Q: What does PBEsol ΔSCF on r2SCAN+rVV10 geometries give for a Cl atom (in Cl2HHfS; bonded to Hf; one of 2 alike) of the adsorbed product of the step O-HfCl3* + H2S → O-HfCl2(SH)* + HCl (earlier: HfCl4 binds at O-H and loses Cl as HCl) on α-cristobalite SiO2(101) slab with single (Q3) silanols at a coverage of 4.9 nm⁻² (adsorbate coverage of 0.61 per nm²) (remark: not checked against measurements; the product may have lower forms)?
A: The Cl 2p3/2 binding energy minus that of Cl bonded to Hf in gaseous HfCl4 is -1.47 eV.